formula; symmetry; case; functional; result
monoclinic C₂H₆N₄Se₂; P2₁/c, #14; -; r²SCAN+D3(BJ); "a-axis lattice constant 6.239 Å; b 4.731 Å; cell length c 11.89 Å; crystal density 2.568 g/cm^3; mean nearest-neighbour distance 1.184 Å; interaxial angle β in the conventional cell 115.9 deg"
tetragonal Ti₈NiCd₃; P4/mmm, #123; -; HISS; DOS within ~0.4 eV of EF 0.403 states/eV per atom
monoclinic PbAl₂O₄ (lead aluminate); P2₁/m, #11; -; AM05; hole effective mass mh* harmonically averaged over directions 0.833 m₀
TaPd6Zn; P4/mmm; -; HSE06; V/N 14.9 Å³ per atom
monoclinic SbOBr₃; C2/m, #12; -; r²SCAN+D3(BJ); computed lowest direct bandgap 0.863 eV
tetragonal BaIn₆Pb₂; P4/mmm, #123; -; HSE03+SOC; V/N 30.8 Å³ per atom
MAX-phase Zr₂InN; -; -; TM; computed bandgap energy 0.00 eV
AgCuPS4; I-4; -1.5% biaxial strain in the (001) plane; r2SCAN; V/N 21.4 Å³ per atom